## LaYNb2O2N4 (space group #26)
MPB, on r2SCAN with the gap of HSE06 results
minimum waveguide pitch (two guides, λ = 633 nm): 497 nm

## MgZn4Be3Te8 (space group #81)
MPB, on r2SCAN with the gap of HSE06 results
minimum waveguide pitch (two guides, λ = 633 nm): 613 nm

## ZnBeTe2 (space group #122)
MPB, on r2SCAN with the gap of HSE06 results
minimum waveguide pitch (two guides, λ = 633 nm): 595 nm